{"compound": "Hf5Zr3N8O4", "space_group": "Imm2", "method": "DFT-PBEsol", "remark": "doubtful: it relaxed to a cell whose proportions differ from the given one's by over 8%", "formation energy from the elements [eV per atom]": -2.22}
{"compound": "Cu2LuLaO5", "space_group": "Cm, #8", "method": "MACE-MPA-0 (machine-learned potential)", "formation energy from the elements [eV per atom]": -2.32}
{"compound": "GaRh6Mo", "space_group": "P4/mmm, #123", "method": "vdW-DF-cx", "remark": "doubtful: it includes the strain energy of another functional's geometry", "formation energy from the elements [eV per atom]": -0.32}
{"compound": "Sr8Sn6SiGe", "space_group": "Fmm2", "method": "DFT-PBEsol", "formation energy from the elements [eV per atom]": -0.67}
{"compound": "GaZn3Cu", "space_group": "Cmcm, #63", "method": "PET-MAD-S 1.6 (machine-learned potential)", "formation energy from the elements [eV per atom]": -0.04}
{"compound": "In5Al2NP6", "space_group": "Cm", "method": "rSCAN", "remark": "doubtful: it includes the strain energy of another functional's geometry", "formation energy from the elements [eV per atom]": -0.40}
{"compound": "Al6FeY2", "space_group": "Fm-3m, #225", "method": "DFT-PBEsol", "formation energy from the elements [eV per atom]": -0.45}
{"compound": "Bi3Sb5P6Se2", "space_group": "Cm", "method": "OFR2", "remark": "doubtful: it includes the strain energy of another functional's geometry", "formation energy from the elements [eV per atom]": 0.03}
{"compound": "Mo4WNb2Ta", "space_group": "P2/m, #10", "method": "PET-OMat-S (machine-learned potential)", "formation energy from the elements [eV per atom]": -0.07}
{"compound": "Sn4Au3CuSr2", "space_group": "P1, #1", "method": "DFT-PBEsol", "formation energy from the elements [eV per atom]": -0.53}
{"compound": "ordered WTe0.75S1.25", "space_group": "Cm, #8", "method": "DFT-HSE06", "remark": "doubtful: it includes the strain energy of another functional's geometry", "formation energy from the elements [eV per atom]": -0.58}
{"compound": "ordered ZnS0.25Se0.5Te0.25", "space_group": "R3m, #160", "method": "DFT-PBEsol", "formation energy from the elements [eV per atom]": -0.60}
{"compound": "LaSrNaF6", "space_group": "P3, #143", "method": "AM05", "remark": "doubtful: it includes the strain energy of another functional's geometry", "formation energy from the elements [eV per atom]": -3.73}
{"compound": "Ag3FeF7", "space_group": "Cmmm, #65", "method": "DFT-HSE06", "remark": "not the ground state", "formation energy from the elements [eV per atom]": -1.69}
{"compound": "WNb3Se8", "space_group": "Cm, #8", "method": "DFT-r2SCAN", "remark": "doubtful: it includes the strain energy of another functional's geometry", "formation energy from the elements [eV per atom]": -0.89}
{"compound": "Bi2Sr4S", "space_group": "I4/mmm, #139", "method": "r2SCAN+SOC", "formation energy from the elements [eV per atom]": -1.42}
{"compound": "AlLaCaS4", "space_group": "P21/m, #11", "method": "SevenNet-l3i5 (machine-learned potential)", "formation energy from the elements [eV per atom]": -1.76}
{"compound": "GaAl2P2As", "space_group": "I-4m2", "method": "DFT-PBEsol", "formation energy from the elements [eV per atom]": -0.47}
{"compound": "Ag2In2Se3S", "space_group": "Pc", "method": "DFT-HSE06", "formation energy from the elements [eV per atom]": -0.55}
{"compound": "MoV", "space_group": "Pmmn, #59", "method": "r2SCAN+SOC", "remark": "doubtful: it includes the strain energy of another functional's geometry", "formation energy from the elements [eV per atom]": -0.10}
{"compound": "Mo3V", "space_group": "Fm-3m, #225", "method": "DFT-PBEsol", "formation energy from the elements [eV per atom]": -0.10}
{"compound": "BiAu4Na2Rb6Sb3", "space_group": "Cm, #8", "method": "DFT-r2SCAN", "formation energy from the elements [eV per atom]": -0.55}
{"compound": "W2O3I4", "space_group": "C2/m, #12", "system": "2D sheet, thickness 1 layer", "method": "r2SCAN+rVV10", "formation energy from the elements [eV per atom]": -1.28}
{"compound": "orthorhombic KCNS", "method": "MACE-MPA-0 (machine-learned potential)", "formation energy from the elements [eV per atom]": -0.50, "measured": "formation enthalpy = -49.8 kcal/mol"}